Calculated properties

SrSnTa2O7 [I-4m2], holes by r2SCAN+SOC (remark: The undoped crystal's own electrons and holes change the coefficient by 10 μV/K or more up to 10¹⁸ per cm³ at 600 K and up to 10¹⁹ at 900 K, and the second set's often at heavier doping and lower temperature too. Those values, of which some even have their sign reversed, hang on the gap, and on giving electrons and holes the same relaxation time. r2SCAN usually makes a gap too narrow. HSE06 gives these bands a gap of 1.33 eV) -> thermopower at 600 K for a doping level of 1e+18 cm⁻³ 578 μV K⁻¹, thermopower at 600 K for a doping level of 1e+19 cm⁻³ 407 μV K⁻¹, thermopower at 600 K for a doping level of 1e+20 cm⁻³ 209 μV K⁻¹, thermopower at 600 K for a doping level of 1e+21 cm⁻³ 44 μV K⁻¹
VOF3 [P21/c] by r2SCAN+rVV10 -> vibrational free energy at 50 K 68 meV/atom, vibrational free energy at 100 K 65 meV/atom, vibrational free energy at 200 K 54 meV/atom, vibrational free energy at 298 K 34 meV/atom, vibrational free energy at 600 K -61 meV/atom, vibrational free energy at 1000 K -242 meV/atom
Mn(SO4)2 [C2/m], at 300 K by r2SCAN+U+rVV10 -> 50% quantile of the κL-weighted phonon frequency distribution for a 100 nm grain size 107 cm-1, 90% quantile of the κL-weighted phonon frequency distribution for a 100 nm grain size 352 cm-1
BaMg2Au2 intermetallic [I4/mmm, No. 139] by PBEsol+SOC -> room-temperature resistivity 18 micro-ohm cm
AgPd2(PO4)2 [Fddd, No. 70] by DFT-r2SCAN -> Ag rms displacement from equilibrium along a, ⟨u_a²⟩^(1/2), at 298 K 0.079 angstrom, root mean square displacement (RMSD) of Ag along the crystallographic b axis at 298 K 0.088 angstrom, root mean square atomic displacement (Ag, ∥ c, 298 K) 0.101 angstrom, Pd rms displacement from equilibrium along a, ⟨u_a²⟩^(1/2), at 298 K 0.071 angstrom, root mean square displacement (RMSD) of Pd along the crystallographic b axis at 298 K 0.083 angstrom, root mean square atomic displacement (Pd, ∥ c, 298 K) 0.066 angstrom
ZnCrP2O7 [P-1, No. 2] by r2SCAN+U -> average volume per atom 11 Å3/atom
ZnGeN2 [P2_1/c, No. 14] by DFT-r2SCAN -> average self-force constant of Zn 166 N/m, average self-force constant of Ge 440 N/m, average self-force constant of N 304 N/m
KSr4(BO3)3 [Ama2, No. 40] by DFT-r2SCAN -> root-mean-square displacement of K along one axis at 0 K 0.064 angstrom, root-mean-square displacement of Sr along one axis at 0 K 0.039 angstrom, root-mean-square displacement of B along one axis at 0 K 0.054 angstrom, root-mean-square displacement of O along one axis at 0 K 0.062 angstrom